First-principles data

Compound & Symmetry & Case & Functional & Remark & Result \\
\hline
*MoO(OH) → *MoO + *OH on β-Mo$_{2}$N(001) (Mo/N-terminated) & - & - & r²SCAN+rVV10//rev-vdW-DF2 & the same calculation in rev-vdW-DF2 missed its lab check & E$_{a}$ from the adsorbed reactant 1.56 eV \\
a-In–Ga–Zn–O with cation ratio In:Ga:Zn = 3:1:1 & - & O atom (bonded to 2 In and 2 Ga; 3.33 Å from the defect) at interstitial H (charge -1; as H on metal; nearest metals In at 1.8 Å, Zn at 1.9 Å, Ga at 2.7 Å, In at 2.9 Å and In at 3.3 Å) & LAK on r²SCAN geometries & such values missed their lab check; a learned potential made the glass; usually not the lowest form at this charge; the sign means little, as η is near 1 & ¹⁷O quadrupole coupling C_Q (eQV_zz/h) 1.50 MHz \\
the gas-phase dissociation SiCl2(SH)⁻ → SiCl(SH)⁻ + Cl & - & - & ωB97M-V//ωB97X-D3(BJ) & not checked against measurements & fragmentation energy at 0 K 4.62 eV \\
gas-phase reaction cyclo[C(CH(CH3)2)CH2CH2C(CH3)CHCH] → cyclo[C(C(CH3)2)CH2CHC(CH3)CHCH] + H2 & - & - & r²SCAN+rVV10//PBE0-D3(BJ) & not checked against measurements & reaction enthalpy at 298 K 99.3 kJ mol⁻¹ \\
amorphous ternary oxide containing gallium and zinc in a mole ratio of 1 to 1 & - & Zn atom (with a share of the trapped electrons; neighbours O at 1.98, 2.00 and 2.00 Å; nearest metal Ga at 2.33 Å; 4.2 Å from the defect) at interstitial H (charge -1; as a hydroxyl; nearest metals Zn at 2.3 Å, Ga at 2.3 Å, Ga at 2.5 Å, Ga at 3.2 Å and Zn at 3.3 Å) & r2SCAN & a learned potential made the glass; it may ionize in a larger cell; metals trap two of the electrons, and in HSE06 such forms are almost never as stable as charge +1; includes a lasting rearrangement of the glass & Δn$_{s}$ in the atomic sphere relative to the same atom without the defect 0.10 \\
aqueous-phase HS⁻ & - & singlet; ligand, in any protonation state: sulfide & ωB97M-V/SMD//B3LYP-D4 with no outer waters & - & HOMO energy -7.471 eV; E$_{LUMO}$ (possibly a diffuse state) 1.565 eV; continuum solvation free energy ΔG$_{solv}$ -258.4 kJ mol⁻¹; dipole moment (origin at the center of mass) 0.61 D \\
RuSi & No. 221 & (210)-oriented surface, outer planes as cut: Si/Ru/Si/Ru at depths of 0.0/0.7/1.3/2.0 Å & RPBE//rev-vdW-DF2 & not checked against measurements & work function 4.49 eV \\
the gas-phase dissociative electron attachment e⁻ + GaO(OH) → GaO + OH⁻ & - & - & PBE0-D3(BJ)//ωB97X-D3(BJ) & not checked against measurements & thermochemical reaction threshold ΔE(0 K) 2.02 eV \\
clean Cu(111) & - & reaction C3H7Cl2Si* + H2 → C3H8Cl2Si + H* at a full inhibitor layer of trichloro(propyl)silane (bound by Si(nPr)Cl3 → SiC3H7Cl2* + Cl*; 2.0 per nm²), in-plane cell area 1.48 nm², pressure of the gas 10 Pa & transition-state theory on optB88-vdW//r²SCAN+rVV10 & r2SCAN+rVV10 missed its lab check on layers' densities and losses & log10 of the rate constant of the reverse reaction in s⁻¹ at 250 °C 6.4; activation energy from the local Arrhenius slope for gaseous product desorption at 250 °C 0.91 eV; common logarithm of k$_{des}$ in s⁻¹ for the volatile product at 250 °C 8.2; decadic logarithm of the reaction probability per incident molecule at 250 °C -9.5 \\
amorphous In-Ga-Zn oxide (In:Ga:Zn = 2:1:1) & - & 18 Ga atoms, defect-free, quenched sample 1 & r2SCAN & not checked against measurements; a learned potential made the glass & one-sigma scatter of initial-state 1s BE shifts among Ga atoms 0.21 eV; most negative deviation of the initial-state gallium 1s binding energy from its mean -0.43 eV; most positive initial-state Ga 1s chemical shift from the average binding energy of these gallium atoms 0.34 eV \\
hydroxylated m-HfO$_{2}$($\bar{1}$11) with 2.3 terminal and 2.3 bridging OH groups per nm² & - & band of the bend of OH bonded to two Hf (the lower in wavenumber of 2 such; one mode per cell) at the reacting site before the step OH* + aniline → NHPh* + H2O, supercell cross-section 1.3 nm² & r²SCAN+rVV10 & such values missed their lab check in r2SCAN+rVV10 & harmonic frequency 943 cm-1; harmonic frequency with H replaced by D 686 cm-1 \\
single manganese atom on free-standing graphene with a divacancy whose 4 rim carbons each carry one H & - & - & HSE06+rVV10 on r²SCAN+rVV10 geometries & not checked against measurements; assumes that the spin changes freely & penetration barrier through the sheet from the most stable site 1.05 eV \\
hexafluoroacetylacetone (enol) adsorbed on bare Mo(110) & - & coverage 0.89 per nm², intact & vdW-DF2 & the same calculation in r2SCAN+rVV10 missed its lab check & adsorption energy E$_{ads}$ (negative = exothermic) -2.13 eV \\
antipolar orthorhombic (Pbca) HfO2 with Bi on 6.25% of the cation sites and compensating vacancies on 1.56% of the O sites & - & stress-free, one quasi-random Hf30Bi2O63 cell & PBEsol & not checked against measurements & ΔE relative to the polar Pca2_1 phase -10.3 meV per formula unit \\
gas-phase ion-pair formation e⁻ + InMe2(SMe) → InMe2⁺ + SMe⁻ + e⁻ & - & - & B2GP-PLYP-D3(BJ)//ωB97X-D3(BJ) & not checked against measurements & thermochemical reaction threshold ΔE(0 K) 7.19 eV \\
pair of bare Co(0001) and, as its reference, amorphous SiO$_{2}$ with 4.1 OH/nm² & - & initial uptake of bis(cyclopentadienyl)cobalt with no inhibitor, under 10 Pa of precursor & transition-state theory on rev-vdW-DF2//r²SCAN+rVV10 (no better than guessing on published processes) & this method missed its lab check on sticking probabilities; first steps on ideal surfaces, not a film's selectivity; one patch of a glass that a learned potential made; the slab has a lower form; this approach missed its lab check on selectivity; uptake on Co(0001) may be too high & base-10 logarithm of the uptake rate on Co(0001) relative to SiO$_{2}$ at 150 °C 11.5; base-10 logarithm of the uptake rate on Co(0001) relative to SiO$_{2}$ at 250 °C 9.1; base-10 logarithm of the uptake rate on Co(0001) relative to SiO$_{2}$ at 350 °C 7.5 \\
a rearranged form of amorphous SiO2 with OH, after replacing 4.1 OH per nm² by F & - & 1.45 nm² cell & rev-vdW-DF2//r²SCAN+rVV10 & a rebuilt layer, which a real surface needn't reach; one patch of a glass that a learned potential made & vacuum level shift relative to the unmodified surface, referenced to the electrostatic potential deep in the slab 0.92 eV \\
gas-phase reaction SnH3(vinyl) → SnH4 + C2H2 & - & - & ωB97M(2)//PBE0-D3(BJ) & not checked against measurements & enthalpy of activation at 298 K (one step) 358.9 kJ mol⁻¹ \\
SiH$_{2}$Cl$_{2}$/hydroxylated m-ZrO$_{2}$($\bar{1}$11), bridging OH density 4.5 nm⁻² & - & coverage 0.75 per nm², reacted: split into SiH2 (on O) and 2 × Cl (on Zr), 2 Si-Cl bonds opened & HSE06-D3//r²SCAN+rVV10 & not checked against measurements; other products may be lower & ΔE$_{ads}$, reactive, from the gas phase (exothermic < 0) -2.20 eV \\
RhH → Rh + H (gas phase) & - & - & r²SCAN-D4//ωB97X-D3(BJ) & not checked against measurements; a ground state's spin is unsure; an atom's spin-orbit lowering may be too small & bond strength (BDE, 0 K) 2.94 eV \\
gas-phase reaction Si(GeH3)(NMe2)3 → Si(NMe2)3 + GeH3 & - & - & PBE0-D3(BJ) & - & Si-Ge internuclear distance to the outgoing ligand in the undissociated reactant 2.390 angstrom; total Wiberg-Mayer bond order to the leaving ligand 0.86; k$_{rel}$ (relaxed force constant) of the bond undergoing dissociation 150 N/m; Bader charge of the leaving ligand in the reactant -0.36 e; vertical electronic dissociation energy (unrelaxed fragments) 320 kJ mol⁻¹ \\
wurtzite Al$_{0.67}$Sc$_{0.33}$N alloyed with In at 12.5% of the cation sites & - & zero stress, one Al$_{26}$Sc$_{16}$In$_{6}$N$_{48}$ special quasirandom structure (SQS), single-domain & r²SCAN+rVV10 & not checked against measurements & elastic stiffness coefficient c11 (Voigt notation) 290 GPa; elastic stiffness coefficient c12 (Voigt notation) 146 GPa; elastic stiffness coefficient c13 (Voigt notation) 129 GPa; elastic stiffness coefficient c33 (Voigt notation) 208 GPa; elastic stiffness coefficient c44 (Voigt notation) 92 GPa \\
AlN & - & point defect Al$_\text{N}$, charge +1, spin 3/2, about C3v symmetry, nucleus: N with 4 Al at 1.88 to 1.89 Å, 2.95 Å from the atom with the most spin, mean of 3 alike & DD-PBE0 on HSE06 geometries & - & isotropic hyperfine parameter A$_{iso}$ of ¹⁴N 8.78 MHz; nitrogen-14 anisotropic hyperfine parameter (A∥ − a)/2 1.47 MHz; ¹⁴N quadrupole coupling constant e²qQ/h 0.40 MHz; integrated spin magnetization in the atom's Voronoi volume 0.094 electrons \\
β-Si$_{3}$N$_{4}$(0001) surface with 6.0 NH$_{2}$ and 6.0 NH groups per nm² & - & adsorbed product of the step N-H* + InMe3 → N-InMe2* + CH4, areal coverage of 0.67 per square nanometer & r²SCAN on r²SCAN+rVV10 geometries & the product may have lower forms & ΔE$_{vac}$ relative to the adsorbate-free surface 0.41 eV \\